Calculations on Ag_2 cluster on TiN(111) with NH at 100% of the next-layer N sites (minimum-energy piled-up or vertical arrangement) with r2SCAN+rVV10 (remark: an idealized termination) yield a minimum Ag–Ag distance within the cluster of 2.54 Å, a d$_{min}$ to surface H of 2.25 Å, a sum of the Bader charges of the cluster atoms of -0.06 e, a Hirshfeld net spin population N↑ − N↓ of the cluster of 0.0 μB and a cluster/support interaction energy with the isolated cluster kept at its adsorbed geometry (positive for attraction) of 0.99 eV.